Task: estimate the DFT (r2SCAN) result for a Zn atom (bonded to 4 O; to 5 O without the defect; 3.84 Å from the defect) at an O vacancy (charge +2; the missing O was bonded to 2 In and 1 Zn; nearest metals In at 2.0 Å, In at 2.1 Å, Zn at 2.3 Å, Ga at 3.1 Å and Zn at 3.2 Å) in amorphous InGaZnO$_4$ with a low mass density of 5.24 g cm⁻³ (remark: not checked against measurements; a learned potential made the glass; includes a lasting rearrangement of the glass; without the cell's charged background, about 0.2 eV higher per unit of positive charge; with the core hole its sign may differ).
Answer: Zn 1s binding energy shift in the initial-state approximation, relative to the Zn mean in the pristine film 0.30 eV and Zn 1s binding energy shift in the initial-state approximation, relative to the same atom without the defect 0.17 eV

Q: What does DFT (r2SCAN) give for interstitial H in hexagonal vanadium aluminium carbide (V$_2$AlC) (space group P6$_3$/mmc) (most stable site, H next to 3 V and 3 Al and 1 C) (remark: rough, from a coarse k-mesh)?
A: The relaxation volume ΔV$_{rel}$ is 0.6 Å^3.